Simulation summary

Formula, Space group, Theory, B0 [GPa]
Pd1 Sc1 Si1, P6_3/mmc, N12, 144
Ba1 Ca2 Mg6 Sb6, P-31m, PBEsol, 41
ordered PbSe0.2Te0.8, C2/m, PBEsol, 46
Au1 Ba1 Ir1 Ni1, R3m, PBEsol, 76
Al4 As1 P1 Sb2, I-4, PBEsol, 65
IrSnTe, P21/c, PBEsol, 120
TiRu3C, Pm-3m, optB86b-vdW, 281
Li4 Ra1 Sb2, R-3m, PET-MAD-S 1.6 (machine-learned potential), 28